First-principles data

ZrPd3Si2 (space group P6/mmm); PET-OMat-S (machine-learned potential); bulk modulus: 151 GPa
CoZnSn2O6 (space group R3); DFT-PBEsol; volume: 11.3 Å³ per atom
ScAg2Si2 (space group I4/mmm); DFT-HSE06 (remark: without LO-TO splitting); top optical phonon: 542 cm⁻¹
Y2LuCrO (space group P4/mmm), at 15 GPa; DFT-PBEsol; net moment: 0.57 μB per atom